Calculated properties

## Sc7InN8 in P2/m, monoclinic, at 3 GPa
PBE results
mean atomic volume: 12 Å^3/atom

## HfTi2Nb3N6 in C2/m, -2% uniaxial strain along [001]
PBEsol results
mean atomic volume: 10 Å^3/atom

## PbBi in Fm-3m, cubic
PET-OMat-S (machine-learned potential) results
mean atomic volume: 35 Å^3/atom

## BeGd3CrS7 in P63, hexagonal
PBE+U results
mean atomic volume: 20 Å^3/atom

## ZrS2 in P21/c, monoclinic
PBE+D3(BJ) results
mean atomic volume: 20 Å^3/atom

## InAl2P2As in Imm2, orthorhombic
PBEsol results
mean atomic volume: 23 Å^3/atom

## HfMo2N3 in P-3m1, trigonal
PBEsol results
mean atomic volume: 10 Å^3/atom

## Cu3In2AlO6 in C2/m, monoclinic, +2% biaxial strain in the (001) plane
PBEsol results
mean atomic volume: 13 Å^3/atom